Computed values

DFT-r2SCAN run on MoPt2Au2 in P-3m1, uniaxial strain ε = +1% along [1-100] finished: computed band gap = 0.00 eV